Relaxed structures from a DFT study of these cases:
- an O vacancy with added 2 H near the interface of orthorhombic HfO2(100) on amorphous SiO2
- an O vacancy near the interface of orthorhombic HfO2(100) on amorphous SiO2

They can include metastable forms and reference structures, such as a clean host or a free molecule. Learned potentials proposed many of the starting structures, and made any amorphous part.

A periodic cell (H2Hf50O173Si37, charge +2), relaxed in r2SCAN:
262
Lattice="11.2608 0 0 0.0512 11.2991 0 0 0 25.829" pbc="T T T"
O 11.145 10.239 0.031
O 6.7 1.083 0.132
O 2.852 6.022 0.147
O 4.916 7.663 0.21
O 9.263 1.904 0.3
O 0.318 6.758 0.316
O 7.222 8.845 0.269
O 4.844 4.131 0.424
O 2.437 10.919 0.382
Hf 2.411 1.837 0.923
Hf 9.072 4.107 0.931
Hf 1.078 4.95 0.913
Hf 3.531 9.284 1.051
Hf 4.608 5.881 1.243
Hf 11.241 8.577 1.16
Hf 6.796 10.693 1.233
Hf 5.882 2.783 1.338
Hf 10.425 0.61 1.419
Hf 8.188 7.38 1.385
O 8.749 10.694 1.749
O 4.226 1.587 1.784
O 10.863 3.684 1.836
O 6.541 6.178 1.867
O 1.841 8.416 1.882
O 0.946 1.087 2.449
O 7.676 3.317 2.415
O 2.023 3.388 2.433
O 5.327 10.053 2.399
O 9.89 7.899 2.538
O 3.239 5.563 2.64
O 8.854 5.581 2.571
O 4.148 7.889 2.648
O 6.475 1.013 2.719
O 11 10.186 2.667
O 0.725 6.1 2.938
O 5.305 3.957 3.049
O 7.481 8.606 3.009
O 3.021 10.671 3.031
O 9.769 1.61 3.122
Hf 4.6 0.506 3.58
Hf 0.266 2.829 3.584
Hf 7.03 5.087 3.614
Hf 2.405 7.287 3.577
Hf 9.231 9.663 3.676
Hf 5.631 8.559 3.944
Hf 7.923 1.81 3.997
Hf 3.43 4.043 3.973
Hf 10.266 6.273 3.98
Hf 1.264 10.834 3.958
O 3.491 1.944 4.469
O 10.313 4.217 4.525
O 5.802 6.488 4.481
O 1.248 8.742 4.494
O 8.064 11.05 4.526
O 0.514 1.278 5.023
O 9.529 8.074 5.034
O 5.049 10.316 5.022
O 7.282 3.558 5.054
O 2.737 5.786 5.077
O 1.677 3.51 5.204
O 8.429 5.808 5.204
O 10.659 10.344 5.245
O 6.155 1.301 5.312
O 3.931 8.044 5.269
O 4.664 4.242 5.716
O 0.166 6.503 5.712
O 6.921 8.79 5.7
O 2.454 11.029 5.738
O 9.122 2.016 5.773
Hf 4.57 6.298 6.219
Hf 0.051 8.604 6.207
Hf 6.841 10.858 6.247
Hf 2.317 1.775 6.254
Hf 9.067 4.072 6.263
Hf 10.343 0.638 6.581
Hf 5.851 2.874 6.638
Hf 1.332 5.065 6.566
Hf 8.098 7.398 6.555
Hf 3.658 9.638 6.597
O 6.385 6.24 7.133
O 1.88 8.532 7.117
O 4.126 1.752 7.205
O 10.891 3.924 7.163
O 8.658 10.792 7.168
O 0.845 1.127 7.59
O 3.118 5.611 7.615
O 9.863 7.936 7.632
O 5.414 10.207 7.643
O 7.608 3.451 7.717
O 8.742 5.673 7.835
O 11.035 10.155 7.813
O 1.994 3.372 7.927
O 4.223 7.963 7.911
O 6.53 1.158 7.95
O 0.72 6.209 8.293
O 7.522 8.546 8.349
O 5.24 3.976 8.436
O 3.103 10.794 8.391
O 9.767 1.734 8.45
Hf 2.404 7.295 8.684
Hf 9.215 9.719 8.836
Hf 4.755 0.661 8.935
Hf 0.2 2.887 8.925
Hf 6.9 5.239 8.896
Hf 1.256 10.811 9.111
Hf 10.145 6.411 9.174
Hf 5.73 8.713 9.247
Hf 7.92 1.946 9.312
Hf 3.418 4.038 9.332
O 5.639 6.655 9.715
O 1.414 8.729 9.768
O 10.32 4.373 9.854
O 3.575 1.966 10.042
O 8.284 11.223 9.97
O 0.713 1.234 10.09
O 2.76 5.869 10.211
O 9.616 8.167 10.238
O 5.19 10.463 10.243
O 10.72 10.349 10.322
O 7.288 3.731 10.382
O 8.382 5.986 10.39
H 2.908 8.66 10.451
O 6.2 1.473 10.584
O 1.63 3.543 10.606
O 3.813 8.346 10.74
O 0.119 6.631 11.005
O 6.984 8.928 10.964
O 4.647 4.351 11.066
O 9.112 2.209 11.152
O 2.244 10.793 11.165
Hf 0.114 8.713 11.411
Hf 2.199 1.536 11.51
Hf 9.009 4.273 11.491
Hf 4.452 6.4 11.46
Hf 9.955 0.422 11.643
Hf 6.778 10.939 11.625
Hf 1.214 5.232 11.814
Hf 8.208 7.548 11.853
Hf 5.923 3.056 12.036
O 6.35 6.363 12.168
H 1.852 8.422 12.331
O 10.826 3.961 12.488
Hf 3.457 9.731 12.54
O 0.289 1.45 12.575
O 8.495 11.008 12.585
O 2.952 5.886 12.788
O 9.9 8.153 12.85
O 11.015 10.255 12.903
O 3.521 0.7 12.954
O 8.767 5.786 12.97
O 6.158 1.279 13.066
O 1.912 3.191 13.223
O 7.449 3.798 13.19
O 4.608 7.761 13.209
O 5.346 10.33 13.189
Si 0.28 2.835 13.389
O 4.49 3.252 13.492
Si 6.09 7.218 13.602
O 7.31 8.229 13.564
Si 4.932 0.531 13.814
O 0.782 5.799 13.755
Si 10.321 9.244 14.007
Si 7.808 5.131 14.142
Si 2.255 6.057 14.323
O 2.673 9.768 14.296
Si 3.161 3.409 14.358
O 6.462 5.972 14.614
O 11.008 2.651 14.844
O 0.313 8.62 14.797
O 2.92 4.809 15.102
O 9.191 9.602 15.096
O 2.516 7.341 15.241
Si 1.838 8.81 15.29
O 4.863 0.713 15.42
O 2.859 2.252 15.445
O 8.699 4.953 15.463
O 0.38 0.254 15.957
Si 11.031 1.733 16.182
Si 4.112 1.825 16.384
O 9.465 7.343 16.393
O 4.995 3.194 16.52
O 9.474 1.547 16.559
Si 9.148 8.929 16.598
Si 9.395 5.759 16.707
O 1.732 9.435 16.78
O 10.801 5.013 17.018
O 7.455 3.078 17.236
Si 0.523 10.449 17.173
O 0.565 2.617 17.273
O 7.714 9.13 17.366
O 10.369 9.662 17.39
Si 6.015 3.604 17.719
Si 8.649 2.168 17.802
O 3.686 1.371 17.876
Si 11.057 3.798 18.082
O 6.084 5.173 18.123
O 8.622 5.561 18.092
O 0.797 0.02 18.491
O 8.009 0.953 18.63
O 9.692 3.091 18.64
Si 7.029 8.901 18.855
O 5.559 2.76 19.015
Si 7.327 5.809 18.993
O 5.417 9.036 19.14
Si 4.265 1.852 19.343
O 0.682 4.298 19.307
O 7.301 7.379 19.273
O 1.251 6.885 19.654
Si 8.384 0.091 19.939
O 7.749 9.938 19.859
O 0.521 9.356 20.048
Si 0.297 10.936 19.966
O 4.749 0.555 20.144
O 10.01 11.255 20.068
Si 1.149 5.419 20.34
O 3.29 2.663 20.369
O 7.468 5.059 20.41
O 3.053 8.719 20.389
Si 1.521 8.217 20.542
Si 4.661 8.77 20.574
O 2.616 5.104 20.909
O 0.982 0.468 21.115
O 7.908 0.911 21.219
O 5.073 4.377 21.159
O 5.17 7.414 21.307
Si 3.567 3.917 21.398
O 0.158 5.496 21.625
Si 4.693 0.166 21.72
Si 6.569 4.622 21.677
O 5.057 9.893 21.681
O 1.049 7.919 22.07
O 7.185 3.265 22.273
O 3.257 0.424 22.351
Si 7.21 1.67 22.418
Si 1.69 0.669 22.532
O 5.731 1.046 22.592
O 6.474 5.768 22.824
Si 0.424 6.597 22.788
Si 5.443 7.018 22.855
O 3.398 3.683 23.003
O 1.406 2.145 23.136
O 4.059 6.702 23.621
O 10.326 6.748 23.646
O 1.223 10.888 23.641
O 6.158 8.218 23.713
O 8.103 1.402 23.753
O 1.578 6.189 23.836
Si 2.536 2.853 24.095
Si 2.786 6.951 24.616
O 3.333 1.743 24.944
O 2.611 8.478 25.138
Si 7.904 1.921 25.239
Si 10.126 6.427 25.23
Si 5.857 8.687 25.205
Si 1.136 11.072 25.221
O 1.884 3.574 25.465
O 10.624 4.771 25.486
O 7.408 3.42 25.608
O 5.186 10.111 25.602
O 0.585 1.242 25.754
O 8.586 5.882 25.799
O 9.628 7.979 25.821

A periodic cell (H2Hf50O173Si37, charge +1, net moment 1 μB), relaxed in r2SCAN:
262
Lattice="11.2608 0 0 0.0512 11.2991 0 0 0 25.829" pbc="T T T"
O 9.629 7.983 0.007
O 11.144 10.232 0.029
O 6.687 1.088 0.13
O 2.859 6.02 0.15
O 4.927 7.646 0.211
O 9.254 1.906 0.289
O 0.325 6.766 0.322
O 7.225 8.847 0.273
O 4.839 4.139 0.418
O 2.43 10.917 0.385
Hf 2.395 1.84 0.935
Hf 9.063 4.115 0.935
Hf 1.079 4.954 0.924
Hf 3.536 9.292 1.062
Hf 11.239 8.582 1.178
Hf 6.791 10.698 1.236
Hf 5.869 2.792 1.341
Hf 4.605 5.878 1.27
Hf 10.413 0.615 1.421
Hf 8.186 7.383 1.4
O 8.741 10.702 1.746
O 4.214 1.595 1.782
O 10.855 3.688 1.829
O 6.542 6.181 1.868
O 1.844 8.423 1.882
O 0.937 1.093 2.445
O 7.664 3.323 2.409
O 2.011 3.398 2.425
O 5.316 10.058 2.394
O 8.849 5.588 2.574
O 4.148 7.885 2.636
O 9.885 7.904 2.551
O 6.46 1.019 2.712
O 3.216 5.572 2.654
O 10.989 10.193 2.665
O 0.715 6.107 2.947
O 5.286 3.983 3.038
O 7.474 8.613 3.009
O 3.012 10.675 3.028
O 9.757 1.618 3.111
Hf 4.588 0.517 3.587
Hf 0.257 2.842 3.591
Hf 7.022 5.097 3.628
Hf 2.407 7.3 3.594
Hf 9.228 9.663 3.693
Hf 5.622 8.56 3.947
Hf 7.911 1.814 3.995
Hf 3.411 4.061 3.998
Hf 10.261 6.28 3.999
Hf 1.253 10.838 3.963
O 3.47 1.959 4.458
O 10.287 4.216 4.51
O 5.794 6.498 4.479
O 1.231 8.745 4.497
O 8.048 11.053 4.521
O 0.498 1.288 5.014
O 7.262 3.56 5.045
O 9.514 8.079 5.045
O 5.036 10.319 5.018
O 2.726 5.807 5.105
O 1.657 3.54 5.207
O 8.425 5.808 5.211
O 3.906 8.054 5.232
O 10.654 10.342 5.237
O 6.132 1.301 5.293
O 4.638 4.246 5.719
O 0.152 6.507 5.729
O 6.897 8.789 5.703
O 2.44 11.042 5.722
O 9.108 2.019 5.752
Hf 4.549 6.324 6.249
Hf 0.048 8.6 6.236
Hf 6.816 10.861 6.25
Hf 2.286 1.798 6.25
Hf 9.066 4.07 6.264
Hf 10.313 0.631 6.578
Hf 5.833 2.877 6.63
Hf 1.346 5.113 6.634
Hf 8.07 7.395 6.576
Hf 3.634 9.642 6.584
O 6.392 6.192 7.114
O 1.897 8.53 7.124
O 4.099 1.742 7.19
O 10.885 3.941 7.155
O 8.624 10.787 7.152
O 0.822 1.129 7.581
O 9.84 7.931 7.633
O 7.612 3.426 7.698
O 3.129 5.645 7.669
O 5.388 10.213 7.66
O 4.277 7.932 7.819
O 10.978 10.164 7.785
O 6.489 1.159 7.926
O 1.974 3.372 7.908
O 8.751 5.666 7.853
O 0.737 6.238 8.342
O 9.732 1.724 8.41
O 5.249 3.954 8.407
O 7.478 8.531 8.355
O 3.058 10.766 8.365
Hf 2.465 7.412 8.811
Hf 9.162 9.693 8.838
Hf 4.715 0.639 8.917
Hf 0.174 2.879 8.912
Hf 6.944 5.191 8.886
Hf 1.197 10.797 9.092
Hf 10.161 6.419 9.197
Hf 7.894 1.906 9.297
Hf 3.43 4.006 9.31
Hf 5.657 8.701 9.26
O 5.755 6.625 9.707
O 1.152 8.722 9.653
O 10.304 4.362 9.816
O 8.136 11.174 9.91
O 3.493 1.923 9.956
O 0.599 1.228 10.095
O 2.724 5.804 10.206
O 9.546 8.136 10.242
O 5.057 10.439 10.297
O 10.609 10.367 10.311
O 7.304 3.691 10.378
O 8.347 5.96 10.446
O 3.784 8.201 10.397
O 6.146 1.467 10.58
O 1.603 3.527 10.601
O 4.642 4.245 11.007
O 2.142 10.795 11.047
O 9.163 2.191 11.083
O 0.089 6.579 11.06
O 6.879 8.877 11.056
Hf 4.46 6.43 11.307
Hf 11.287 8.68 11.36
Hf 2.158 1.538 11.463
Hf 9.049 4.248 11.454
Hf 6.724 10.939 11.629
Hf 9.986 0.442 11.662
Hf 1.338 5.252 11.811
Hf 8.029 7.474 11.981
Hf 5.941 3.04 12.064
H 1.823 8.315 12.09
Hf 3.426 9.581 12.123
O 6.173 6.168 12.374
O 10.891 4.066 12.525
O 8.463 11.046 12.547
O 0.297 1.505 12.62
O 3.093 5.875 12.735
O 9.756 8.179 12.849
O 3.438 0.809 12.881
O 10.987 10.25 12.875
O 8.797 5.715 12.978
O 6.053 1.203 13.058
O 5.201 10.249 13.073
O 1.952 3.311 13.214
O 7.671 3.594 13.181
Si 0.338 2.91 13.394
O 4.564 3.314 13.518
Si 4.78 0.429 13.739
O 1.139 6.003 13.79
O 7.122 7.933 13.761
Si 6.058 6.745 13.956
Si 10.274 9.256 13.973
O 2.671 9.588 13.973
Si 8.066 4.875 14.182
H 0.384 6.215 14.346
Si 3.215 3.48 14.352
Si 2.967 6.299 14.391
O 4.551 6.939 14.404
O 0.281 8.624 14.736
O 6.73 5.526 14.813
O 11.072 2.786 14.86
O 3.076 4.86 15.137
O 9.153 9.606 15.076
Si 1.846 8.861 15.154
O 4.714 0.614 15.358
O 2.836 2.31 15.409
O 9.105 4.834 15.419
O 2.41 7.394 15.448
O 0.334 0.362 15.904
Si 11.034 1.844 16.171
Si 4.063 1.778 16.329
O 9.513 7.337 16.372
O 9.475 1.666 16.539
O 5.024 3.093 16.474
Si 9.176 8.927 16.571
O 1.784 9.64 16.581
Si 9.487 5.756 16.723
Si 0.537 10.531 17.081
O 10.892 5.132 17.231
O 0.571 2.67 17.303
O 7.457 3.108 17.263
O 10.416 9.682 17.318
O 7.754 9.116 17.361
Si 5.98 3.571 17.693
O 3.624 1.367 17.838
Si 8.663 2.217 17.819
O 8.524 5.542 17.969
O 6.002 5.143 18.114
Si 11.095 3.819 18.177
O 0.802 0.048 18.442
O 8.06 0.966 18.627
O 9.699 3.132 18.681
Si 7.045 8.89 18.836
Si 7.275 5.789 18.931
O 5.525 2.716 18.985
O 5.436 9.034 19.134
O 7.29 7.357 19.235
Si 4.213 1.832 19.304
O 0.732 4.217 19.429
O 1.281 6.847 19.67
O 7.768 9.932 19.836
Si 8.42 0.078 19.925
Si 0.334 10.918 19.916
O 0.577 9.339 19.957
O 4.673 0.52 20.1
O 10.043 11.212 20.051
O 7.461 5.044 20.348
O 3.276 2.661 20.357
Si 1.189 5.4 20.397
O 3.079 8.698 20.397
Si 1.542 8.204 20.524
Si 4.686 8.766 20.571
O 2.662 5.113 20.962
O 1.016 0.425 21.091
O 7.956 0.882 21.22
O 5.101 4.321 21.161
O 5.199 7.415 21.308
Si 3.588 3.89 21.409
Si 6.599 4.61 21.644
Si 4.686 0.167 21.685
O 0.181 5.505 21.663
O 5.087 9.901 21.666
O 1.026 7.952 22.047
O 7.258 3.266 22.227
O 3.267 0.406 22.361
Si 7.233 1.671 22.388
Si 1.696 0.65 22.523
O 5.731 1.089 22.504
O 6.506 5.758 22.789
Si 0.432 6.633 22.802
Si 5.468 7.005 22.855
O 3.415 3.647 23.01
O 1.409 2.132 23.114
O 4.087 6.679 23.621
O 1.219 10.884 23.639
O 10.335 6.776 23.659
O 6.176 8.202 23.719
O 8.076 1.396 23.751
O 1.6 6.232 23.83
Si 2.527 2.837 24.098
Si 2.819 6.955 24.625
O 3.315 1.726 24.949
O 2.648 8.484 25.132
Si 7.89 1.925 25.237
Si 10.129 6.436 25.242
Si 5.862 8.675 25.212
Si 1.132 11.07 25.223
O 1.875 3.574 25.456
O 10.624 4.782 25.487
O 7.401 3.426 25.6
O 5.188 10.102 25.596
O 0.576 1.24 25.748
O 8.585 5.89 25.798

A periodic cell (H2Hf50O173Si37, charge +1, net moment 1 μB), relaxed in r2SCAN:
262
Lattice="11.2608 0 0 0.0512 11.2991 0 0 0 25.829" pbc="T T T"
O 11.147 10.236 0.014
O 6.691 1.085 0.13
O 2.856 6.021 0.168
O 4.915 7.648 0.206
O 9.258 1.913 0.297
O 0.316 6.767 0.323
O 7.218 8.845 0.256
O 4.841 4.139 0.409
O 2.435 10.92 0.376
Hf 2.398 1.844 0.926
Hf 9.062 4.12 0.935
Hf 1.073 4.957 0.926
Hf 3.53 9.292 1.064
Hf 11.238 8.588 1.166
Hf 6.793 10.693 1.234
Hf 5.869 2.793 1.338
Hf 4.609 5.875 1.268
Hf 10.418 0.617 1.417
Hf 8.183 7.389 1.391
O 8.744 10.702 1.737
O 4.216 1.595 1.773
O 10.853 3.692 1.829
O 6.544 6.187 1.862
O 1.838 8.424 1.877
O 0.942 1.095 2.435
O 7.665 3.322 2.406
O 2.013 3.399 2.418
O 5.316 10.056 2.392
O 9.884 7.908 2.54
O 3.221 5.572 2.65
O 8.848 5.591 2.566
O 4.142 7.89 2.64
O 6.462 1.016 2.709
O 10.991 10.195 2.656
O 0.716 6.106 2.935
O 5.289 3.987 3.026
O 7.473 8.622 2.998
O 3.015 10.674 3.015
O 9.76 1.617 3.108
Hf 4.593 0.512 3.582
Hf 0.259 2.844 3.588
Hf 7.024 5.099 3.624
Hf 2.403 7.298 3.588
Hf 9.229 9.666 3.689
Hf 7.913 1.815 3.994
Hf 3.414 4.061 3.989
Hf 10.259 6.285 3.99
Hf 5.624 8.558 3.95
Hf 1.258 10.839 3.955
O 3.477 1.958 4.449
O 10.296 4.222 4.511
O 5.797 6.497 4.47
O 1.239 8.752 4.487
O 8.053 11.056 4.521
O 0.502 1.287 5.002
O 7.265 3.563 5.042
O 9.515 8.082 5.036
O 5.036 10.321 5.02
O 2.728 5.806 5.085
O 1.661 3.536 5.195
O 8.425 5.812 5.202
O 3.922 8.05 5.249
O 10.659 10.344 5.229
O 6.135 1.303 5.289
O 9.111 2.027 5.748
O 4.646 4.247 5.71
O 0.159 6.519 5.702
O 6.905 8.792 5.696
O 2.446 11.04 5.714
Hf 2.303 1.795 6.237
Hf 0.064 8.602 6.229
Hf 6.807 10.863 6.25
Hf 9.066 4.081 6.265
Hf 4.548 6.318 6.251
Hf 10.314 0.636 6.561
Hf 5.84 2.878 6.631
Hf 1.347 5.12 6.609
Hf 8.075 7.399 6.57
Hf 3.631 9.635 6.599
O 6.391 6.212 7.111
O 1.898 8.533 7.113
O 8.623 10.792 7.149
O 4.111 1.746 7.191
O 10.882 3.967 7.169
O 0.819 1.142 7.557
O 3.126 5.636 7.627
O 9.844 7.948 7.631
O 7.609 3.442 7.698
O 5.402 10.194 7.673
O 8.766 5.664 7.84
O 10.983 10.18 7.773
O 6.502 1.158 7.924
O 1.979 3.37 7.882
O 4.233 7.946 7.871
O 0.74 6.276 8.284
O 3.073 10.799 8.348
O 9.734 1.759 8.405
O 5.25 3.954 8.405
O 7.478 8.51 8.356
Hf 2.452 7.382 8.847
Hf 9.159 9.714 8.823
Hf 4.734 0.624 8.92
Hf 0.191 2.871 8.896
Hf 6.928 5.214 8.893
Hf 1.214 10.825 9.059
Hf 10.174 6.445 9.181
Hf 7.897 1.944 9.306
Hf 3.426 3.997 9.271
Hf 5.659 8.65 9.291
O 1.252 8.815 9.628
O 5.637 6.577 9.692
O 10.505 4.434 9.935
O 8.197 11.212 9.93
O 3.52 1.912 9.958
O 0.618 1.216 10.079
O 2.723 5.75 10.134
O 9.571 8.175 10.244
O 5.023 10.409 10.322
O 10.633 10.387 10.277
O 7.272 3.716 10.376
O 8.377 5.976 10.377
O 6.156 1.444 10.57
O 1.611 3.451 10.551
O 3.791 8.138 10.575
O 0.261 6.788 10.884
O 4.604 4.256 11.031
O 6.948 8.922 10.964
O 9.152 2.22 11.074
O 2.193 10.787 11.086
Hf 0.119 8.765 11.333
Hf 4.371 6.313 11.412
Hf 2.172 1.534 11.461
Hf 9.025 4.298 11.542
Hf 9.946 0.449 11.616
Hf 0.936 5.095 11.607
Hf 6.743 10.935 11.621
Hf 8.188 7.524 11.836
Hf 5.918 3.045 12.039
O 6.321 6.283 12.131
Hf 3.478 9.589 12.142
H 1.848 8.422 12.212
O 0.301 1.4 12.601
O 10.763 3.869 12.635
O 8.461 11.048 12.561
O 2.676 5.868 12.654
O 9.901 8.135 12.837
O 3.498 0.898 12.875
O 10.975 10.282 12.869
O 8.737 5.823 13.044
O 6.101 1.262 13.072
O 4.534 7.614 13.149
O 5.232 10.318 13.081
O 1.889 3.209 13.205
O 7.461 3.78 13.203
Si 0.303 2.752 13.449
O 4.526 3.404 13.52
Si 6.04 7.143 13.543
O 7.225 8.199 13.53
Si 4.824 0.496 13.741
O 0.629 5.93 13.811
Si 10.32 9.257 13.957
O 2.716 9.789 13.997
Si 7.765 5.112 14.157
Si 2.231 6.124 14.214
H 11.135 6.377 14.207
Si 3.15 3.465 14.307
O 6.416 5.942 14.615
O 0.354 8.65 14.714
O 11.07 2.614 14.925
O 2.816 4.871 15.026
O 2.536 7.405 15.096
Si 1.924 8.911 15.068
O 9.225 9.566 15.103
O 4.766 0.689 15.36
O 2.844 2.338 15.428
O 8.658 4.924 15.488
O 0.391 0.235 15.98
Si 11.036 1.693 16.247
Si 4.096 1.84 16.327
O 9.54 7.28 16.347
O 5.015 3.189 16.481
O 9.474 1.506 16.614
Si 9.243 8.873 16.592
O 1.887 9.493 16.587
Si 9.384 5.71 16.716
O 10.778 4.933 17.012
Si 0.647 10.383 17.126
O 7.46 3.084 17.229
O 0.548 2.546 17.38
O 7.834 9.076 17.412
O 10.519 9.547 17.355
Si 6.011 3.609 17.691
O 3.673 1.397 17.828
Si 8.62 2.155 17.824
Si 11.029 3.757 18.127
O 6.095 5.18 18.104
O 8.636 5.583 18.117
O 1.024 11.166 18.488
O 7.92 0.973 18.658
O 9.651 3.078 18.681
Si 7.085 8.885 18.878
O 5.537 2.779 18.989
Si 7.324 5.8 19.003
O 5.464 9.033 19.133
Si 4.246 1.86 19.298
O 0.642 4.303 19.335
O 7.311 7.363 19.325
O 1.229 6.886 19.664
O 10.004 0.006 19.841
Si 8.417 0.098 19.92
O 7.795 9.934 19.882
Si 0.332 10.91 19.931
O 4.731 0.555 20.09
O 0.468 9.334 20.152
O 3.274 2.664 20.336
O 3.05 8.72 20.327
O 7.46 5.024 20.402
Si 1.139 5.421 20.355
Si 4.66 8.764 20.545
Si 1.526 8.21 20.561
O 2.618 5.102 20.889
O 0.946 0.471 21.106
O 5.068 4.351 21.157
O 8.046 0.889 21.254
O 5.146 7.412 21.301
Si 3.555 3.904 21.385
O 5.031 9.896 21.647
Si 4.684 0.171 21.669
Si 6.562 4.6 21.675
O 0.165 5.493 21.651
O 1.131 7.883 22.101
O 3.253 0.458 22.301
O 7.197 3.244 22.254
Si 7.25 1.647 22.403
Si 1.681 0.677 22.516
O 5.766 1.022 22.511
O 6.467 5.761 22.804
Si 0.45 6.585 22.819
Si 5.429 7.011 22.85
O 3.378 3.671 22.986
O 1.387 2.151 23.118
O 4.052 6.679 23.616
O 1.241 10.892 23.629
O 10.344 6.769 23.653
O 6.14 8.213 23.704
O 8.097 1.393 23.764
O 1.587 6.154 23.869
Si 2.514 2.854 24.092
Si 2.795 6.941 24.635
O 3.311 1.738 24.927
O 2.618 8.472 25.131
Si 7.895 1.925 25.247
Si 10.126 6.437 25.238
Si 5.848 8.679 25.205
Si 1.138 11.074 25.214
O 1.873 3.579 25.458
O 10.619 4.782 25.485
O 7.401 3.426 25.599
O 5.178 10.104 25.596
O 0.579 1.242 25.739
O 8.581 5.893 25.792
O 9.626 7.987 25.823
